Compound & Symmetry & Functional & Theoretical bandgap energy [eV] \\
\hline
RhAuIn4 & P4/mmm & BLYP & 0.00 \\